First-principles data

Task: estimate the r2SCAN+rVV10 shifted to the HSE06 gap result for C5H16N2O11S2U (#2).
Answer: refractive index at 589 nm nearly normal to the bc plane 1.66, refractive index at 589 nm for light polarized at 22° to b 1.70 and n (λ = 589 nm, E at 40° to c) 1.71

Task: estimate the r2SCAN+rVV10 shifted to the HSE06 gap result for CsGdMgTe3 (Cmcm).
Answer: refractive index along the a axis at 589 nm 2.71, n_b(589 nm) 2.49 and refractive index along the c axis at 589 nm 2.65

Task: estimate the r2SCAN shifted to the HSE06 gap result for Tl2TiCl2F4 (C2/m).
Answer: n (λ = 589 nm, E at 25° to c) 1.90, n_b(589 nm) 1.95 and refractive index at 589 nm in a direction 21° from the a axis 2.02

Task: estimate the r2SCAN shifted to the HSE06 gap + SOC result for Cs1 F2 I1 Tl2 (#11).
Answer: n_b(589 nm) 2.06, refractive index at 589 nm in a direction 36° from the a axis 2.11 and n (λ = 589 nm, E at 47° to c) 2.23